DFT results

Compound, Space group, System, Functional, Substitutional energy [eV]
titanium platinum oxide (TiPtO₄), No. 109, "N_{O} defect (next to 2 Pt and 1 Ti), substitution level 1/24", SevenNet-0 (machine-learned potential), 3.35